Calculated properties

Br3Cl3K2Te (space group R3m) | DFT-PBE | V/N 33.5 Å³/atom
Ge2O8SiZr (space group C2), (001) plane strained biaxially by -3% | SevenNet-l3i5 (machine-learned potential) | strain energy 2.753 meV atom⁻¹ | avg. in-plane stress (+ = tension) -0.794 GPa
NPPb3 (space group Pm-3m) | MACE-MPA-0 (machine-learned potential) | min. optical phonon freq. at Γ (imag. as negative) -234.7 cm-1
Sn2GeSiO8 (space group Cmmm), +2.4% uniaxial strain along [001], other dimensions held | DFT-PBEsol (remark: doubtful) | ⟨ε∞⟩ 4.575 | long-wavelength index of refraction (isotropic average) 2.139
Cd4Zn2SSe5 (space group P3m1) | HSE06@PBE | calculated direct gap Eg,dir 1.499 eV
CdS2Sn (space group P4mm) | DFT (LDA) | V/N 22.6 Å³/atom
MgGeN2 (space group P21/c), -2% biaxial strain in the (010) plane | DFT-PBEsol | electron effective mass 0.25 m₀
CdTe2Zn (space group P3m1) | DFT-PBE | Hill shear modulus 16.22 GPa | VRH Young's modulus 42.61 GPa | elastic stiffness c11 59.21 GPa | elastic stiffness c12 28.53 GPa | elastic stiffness c13 22.94 GPa
BiFe2O6Ti (space group R3) | PET-OMat-S (machine-learned potential) | B0 139 GPa
O3SiZn (space group Ibam), +1% uniaxial deformation along [010], cell otherwise fixed | DFT-PBEsol | nearest-neighbor distance averaged over all atoms 1.695 angstrom | shortest O–X distance (X in the first shell) 1.632 angstrom | largest O–ligand distance in the first coordination shell 1.636 angstrom
CaHgOS (space group P6_3mc), (0001) plane strained biaxially by -0.8% | SevenNet-0 (machine-learned potential) | min. optical phonon freq. at Γ (imag. as negative) 26.50 cm-1
InH3 (space group Pm-3m) | WC | density of states within about 0.4 eV of the Fermi energy 0.123 states/eV per atom
Fe2CoPt (space group Amm2), +3% uniaxial strain along [001] | DFT-PBE | V/N 12.9 Å³/atom
Si2CGe (space group P3m1), -1.2% uniaxial strain along [0001] | LAK | V/N 15.5 Å³/atom
Ga3InSb4 (space group R3m), at a pressure of 8 GPa | hybrid DFT (HSE06) | calculated band gap 0.81 eV [observed: Ga0.75In0.25Sb (alloy, F-43m) at ambient pressure: band gap 0.5 eV (polycrystal, 300 K, electrical and optical)]
HMo (space group P4_2/mmc) | DFT-PBEsol | formation enthalpy 0.10 eV/atom